| compound | symmetry | functional | result |
|---|---|---|---|
| tetragonal Al₄Sr | I4/mmm | PET-OMAD-S (machine-learned potential) | isotropic shear modulus μ (Hill approximation) 13.17 GPa; VRH-averaged elastic modulus E 36.40 GPa; elastic tensor component C11 71.11 GPa; elastic tensor component C12 41.65 GPa; elastic tensor component C13 33.88 GPa; elastic tensor component C33 106.0 GPa |
| triclinic TlRb₃Si₂Se₆ | P1 | DFT-PBEsol | isotropic shear modulus μ (Hill approximation) 5.99 GPa; VRH-averaged elastic modulus E 15.64 GPa; Γ-point frequency of the computational cell's topmost phonon branch 458.5 1/cm; energy of mixing ΔE_mix (reference states: Tl₂SiSe₃ and Rb₂SiSe₃, both in space group P1̄) -4.764 meV/atom; Poisson's ratio (Hill) 0.306; polycrystalline longitudinal sound velocity 2.233 km s⁻¹ |
| orthorhombic VScO₄ | Cmcm | DFT-r2SCAN | isotropic shear modulus μ (Hill approximation) 51.46 GPa; VRH-averaged elastic modulus E 130.2 GPa; energy difference ΔE with respect to the I41/a phase -5.39 meV/atom; Poisson's ratio (Hill) 0.265; polycrystalline longitudinal sound velocity 6.903 km s⁻¹ |
| cubic ordered Mg₀.₇₅Hg₀.₂₅Se | Pm3̄m | PET-OMat-S (machine-learned potential) | isotropic shear modulus μ (Hill approximation) 33.90 GPa; VRH-averaged elastic modulus E 85.36 GPa; Γ-point frequency of the computational cell's topmost phonon branch 178.0 1/cm; energy of mixing ΔE_mix (reference states: MgSe and HgSe, both in space group Fm3̄m) 32.89 meV/atom; Poisson's ratio (Hill) 0.259; polycrystalline longitudinal sound velocity 4.332 km s⁻¹ |
| orthorhombic SnCdAsSb | I2₁2₁2₁ | DFT-PBEsol | isotropic shear modulus μ (Hill approximation) 20.31 GPa; VRH-averaged elastic modulus E 53.37 GPa; Poisson's ratio (Hill) 0.314; polycrystalline longitudinal sound velocity 3.613 km s⁻¹; speed of sound (shear waves, polycrystal) 1.883 km s⁻¹; θD from the mean sound velocity 199.7 K |
| rhombohedral Ti₂NSb | R3m | MACE-MPA-0 (machine-learned potential) | isotropic shear modulus μ (Hill approximation) 66.14 GPa; VRH-averaged elastic modulus E 174.2 GPa; elastic tensor component C11 263.4 GPa; elastic tensor component C12 117.5 GPa; elastic tensor component C13 104.8 GPa; elastic tensor component C33 248.5 GPa |
| monoclinic Ga₃AlSe₂S₂ | Pm | PET-OMat-S+D3(BJ) (machine-learned potential) | isotropic shear modulus μ (Hill approximation) 19.97 GPa; VRH-averaged elastic modulus E 49.54 GPa; Γ-point frequency of the computational cell's topmost phonon branch 414.1 1/cm; energy of mixing ΔE_mix (reference states: Ga₂SeS and Al₂SeS, both in space group P2/m) -10.74 meV/atom; Poisson's ratio (Hill) 0.240 |
| tetragonal CuAsN₂ | I4̄2d | DFT-PBEsol | isotropic shear modulus μ (Hill approximation) 68.33 GPa; VRH-averaged elastic modulus E 180.5 GPa; elastic tensor component C11 221.8 GPa; elastic tensor component C12 143.6 GPa; elastic tensor component C13 136.3 GPa; elastic tensor component C33 237.0 GPa |
| tetragonal Cu₂RhSc | I4/mmm | PET-OMat-S (machine-learned potential) | isotropic shear modulus μ (Hill approximation) 53.81 GPa; VRH-averaged elastic modulus E 142.3 GPa; elastic tensor component C11 181.9 GPa; elastic tensor component C12 125.4 GPa; elastic tensor component C13 102.1 GPa; elastic tensor component C33 178.2 GPa |
| cubic AgCuYCa | F4̄3m | MACE-MPA-0 (machine-learned potential) | isotropic shear modulus μ (Hill approximation) 25.66 GPa; VRH-averaged elastic modulus E 65.76 GPa; elastic tensor component C11 84.20 GPa; elastic tensor component C12 33.13 GPa; elastic tensor component C44 25.74 GPa; Poisson's ratio (Hill) 0.281 |
| trigonal Ti₂Ta₄C₃ | P3m1 | PET-OMAD-S (machine-learned potential) | isotropic shear modulus μ (Hill approximation) 101.1 GPa; VRH-averaged elastic modulus E 258.8 GPa; elastic tensor component C11 393.5 GPa; elastic tensor component C12 97.34 GPa; elastic tensor component C13 107.8 GPa; elastic tensor component C33 353.4 GPa |
| monoclinic SnGaInZnN₄ | Pm | DFT-PBEsol | isotropic shear modulus μ (Hill approximation) 66.44 GPa; VRH-averaged elastic modulus E 173.3 GPa; Γ-point frequency of the computational cell's topmost phonon branch 654.2 1/cm; energy of mixing ΔE_mix (reference states: ZnGa₂SnN₄ and ZnIn₂SnN₄, both in space group Pmm2) 5.543 meV/atom; Poisson's ratio (Hill) 0.304; polycrystalline longitudinal sound velocity 5.993 km s⁻¹ |